Calculated properties

FeTe [P6₃/mmc, no. 194] by MS2 (remark: doubtful: it includes the strain energy of another functional's geometry) => formation energy from the elements 0.01 eV/atom
V5AuC2 [Immm] by BEEF-vdW => formation energy from the elements -0.32 eV/atom
ordered Co₂HfSi₁.₅Ge₀.₅ [Amm2, no. 38] by HSE06 => formation energy from the elements -0.53 eV/atom
ε-InSe [P-6m2] by HSE06+D3(BJ) (remark: doubtful: it includes the strain energy of another functional's geometry) => formation energy from the elements -0.59 eV/atom; vs measured: InSe (phase not stated): formation enthalpy -118 kJ/mol (298.15 K)